- Ba2Zn2Se3S (space group P1): r²SCAN calculated band gap 2.3 eV
- RbErS2 (space group R-3m), +2% uniaxial strain along [1-100]: HSE (remark: doubtful: the k-points may have missed a band edge, or a crossing of bands) calculated band gap 3.3 eV
- CO2 (space group Pnma): B3LYP calculated band gap 8.5 eV
- AgMnSe2 (space group R3m): HSE net moment 1.0 μB/atom